{"formula": "the first transition state in the aqueous oxidation of the In-N bond of In(OH)2(H2O)-NH2 (a cluster model of InN) by H2O2", "case": "3 further explicit waters, etchant at 1 mol/L, multistep oxidation; at this point: In-O forms and H transfer", "xc": "ωB97M-V/SMD//B3LYP-D4", "Wiberg index of the scissile In–N bond to the leaving group": 0.36, "net atomic charge of the indium centre from intrinsic atomic orbitals [e]": 1.58, "q_IAO(leaving N) [e]": -0.80, "Wiberg bond order (WBO) of the forming indium–oxygen bond": 0.21}
{"formula": "second transition state of In-N bond breaking during aqueous etching of InN with H3PO4 (modeled by the In(OH)2(H2O)-NHIn(OH)2(H2O) cluster)", "case": "3 further explicit waters, etchant at 1 mol/L, a path on which the metal first binds the new group; at this point: In-N breaks and H transfer", "xc": "ωB97M-V/SMD//B3LYP-D4", "Wiberg index of the scissile In–N bond to the leaving group": 0.13, "net atomic charge of the indium centre from intrinsic atomic orbitals [e]": 1.57, "q_IAO(leaving N) [e]": -1.01}
{"formula": "intermediate formed during F⁻-induced In–N scission of the InN model cluster In(NH2)2(NH3)-NHIn(NH2)2(NH3) in water", "case": "3 further explicit waters, etchant at 1 mol/L, a path on which the metal first binds the new group; at this point: with the bond whole and a new group other than water on the metal", "xc": "ωB97M-V/SMD//B3LYP-D4", "Wiberg index of the scissile In–N bond to the leaving group": 0.37, "net atomic charge of the indium centre from intrinsic atomic orbitals [e]": 1.43, "q_IAO(leaving N) [e]": -1.01}
{"formula": "first transition state (TS1) for aqueous In-N scission in the InN model cluster In(NH2)2(NH3)-NHIn(NH2)2(NH3) by HF in the presence of H3O⁺", "case": "3 further explicit waters, etchant at 1 mol/L, its parts already together, a path on which the metal first binds the new group; at this point: In-F forms", "xc": "ωB97M-V/SMD//B3LYP-D4", "Wiberg index of the scissile In–N bond to the leaving group": 0.51, "net atomic charge of the indium centre from intrinsic atomic orbitals [e]": 1.53, "q_IAO(leaving N) [e]": -1.00, "Wiberg bond order (WBO) of the forming indium–fluorine bond": 0.08}